Calculated properties

With DD-PBE0 on HSE06 geometries, we obtain for the La_{Hf}-Y_{Hf} complex in ordered Hf0.5Zr0.5O2 [Pc] (polar orthorhombic phase, Hf and Zr in alternate (001) planes, charge -1, spin 1/2, about C1 symmetry, nucleus: Zr with 7 O at 2.03 to 2.28 Å, 2.07 Å from the atom with the most spin) (remark: this charge is never the stable one) a ⁹¹Zr quadrupole coupling constant CQ of -16.5 MHz and a Voronoi spin population of the atom of -0.014 electrons.

With RPBE on r²SCAN geometries, we obtain for Os impurity in TiC [Fm-3m] (element-rich limits at μi = μi(pure element) or where a vacancy formation energy reaches zero, other compounds neglected) (remark: the same calculation in r2SCAN missed its lab check; this route is in doubt) a Q (V_Ti mechanism, equilibrium, Ti-rich, from the most stable site) of 9.29 eV, an equilibrium activation energy Q for diffusion via C vacancies in the Ti-rich limit, measured from its lowest-energy site of 5.31 eV, an equilibrium activation energy Q for diffusion via Ti vacancies in the C-rich limit, measured from its lowest-energy site of 8.79 eV and a Q (V_C mechanism, equilibrium, C-rich, from the most stable site) of 6.81 eV.

Calculations on Pb_{C} in Si2CN4 [Aea2] with DD-RSH-CAM (remark: spin-orbit coupling matters here, and is left out) yield a (+/0) CTL above the VBM of 2.02 eV, a (+/0) CTL below the CBM of 5.44 eV, a (0/-) CTL above the VBM of 3.68 eV, a (0/-) CTL below the CBM of 3.78 eV, a (-/2-) CTL above the VBM of 4.33 eV and a (-/2-) CTL below the CBM of 3.13 eV.

Calculations on a Ruddlesden-Popper Sr4Ti3O10 supercell (2 f.u.) containing 1 K on the Sr sublattice and 1 Ta on the Ti sublattice (lowest-energy configuration located, stress-free cell, space-group symmetry C2, ideal RP axes chosen with a ≤ b) with DFT (PBEsol) (remark: not checked against measurements) yield a unit-cell edge length a of 3.885 Å, a b-axis lattice constant of 3.886 Å, a cell length c of 28.496 Å, a volume per formula unit of 215.13 Å3 and a mean interoctahedral B–X–B bond angle of 170.4 deg.

With DFT (r2SCAN), we obtain for an In atom (bonded to 5 O; 3.88 Å from the defect) at an O vacancy (charge +2; the missing O was bonded to 2 In and 1 Ga; nearest metals Ga at 2.0 Å, In at 2.0 Å, In at 2.5 Å, In at 3.4 Å and In at 3.4 Å) in amorphous oxide of In and Ga in the atomic ratio 2:1 (remark: such values missed their lab check, which had only other elements; a learned potential made the glass) a C_Q(¹¹⁵In) of 326 MHz and a quadrupole asymmetry parameter η of 0.73.

With transition-state theory on r²SCAN+rVV10, we obtain for the reaction O-InEt2* + H2O → O-InEt(OH)* + C2H6 (co-reactant's ligand exchange; following O-H* + InEt3 → O-InEt2* + C2H6; the grafted In is bonded to one O and one OH of the surface) on hydroxylated rutile SnO2(110) with 4.7 on-top OH and 4.7 bridging OH per square nanometre (1.29 nm² surface cell) (remark: this method missed its lab check on barriers; a higher saddle may lie on the way; sensitive to the slab's thickness) a log10 of the rate constant in s⁻¹ from the adsorbed state at 300 °C of 6.1 and a log10 of the rate constant in s⁻¹ from the adsorbed state at 400 °C of 7.1.

Calculations on Pb_{Zr} in monoclinic ZrO2 (charge -1, spin 1/2, about C1 symmetry, nucleus: Zr with 7 O at 2.00 to 2.28 Å, 3.95 Å from the atom with the most spin) with hybrid DFT (HSE06) (remark: this charge is never the stable one) yield a ⁹¹Zr quadrupole coupling constant CQ of -27.9 MHz, a η of 0.85, a Voronoi spin population of the atom of 0.009 electrons, a local s-channel spin population (PAW-sphere projection) of 0.001 electrons and a d-orbital spin population in the atom's PAW sphere of 0.008 electrons.

With rev-vdW-DF2, we obtain for the elementary step Ti(CH3)Cl3* + AlI2* → Ti(CH3)Cl2* + AlClI2* on Al-terminated Al3Ti(110) (remark: this method puts whole depositions too far uphill) a reaction energy for separately adsorbed reactants and products of 0.28 eV.